cubic Ta (tantalum) (space group Im-3m), C_i diffusion; r2SCAN+rVV10 on rescaled r2SCAN geometries (remark: the same calculation in r2SCAN missed its lab check on diffusivities); activation barrier for 3D migration neglecting zero-point vibrational energy 1.56 eV; 3D diffusion barrier with r2SCAN zero-point correction 1.52 eV
cubic Mo (molybdenum) (space group Im-3m), He_i diffusion; DFT-r2SCAN (remark: not checked against measurements); activation barrier for 3D migration neglecting zero-point vibrational energy 0.08 eV; ZPE-corrected migration barrier for 3D diffusion 0.07 eV